Formula  Symmetry  System  Theory  Density of states within about 0.4 eV of the Fermi level [states/eV per atom]
SnGaZn2Pd4  P4/mmm, No. 123  Al dopant on a Zn site (AlZn) (14-fold site), 1 in every 8 substituted  r2SCAN meta-GGA  0.347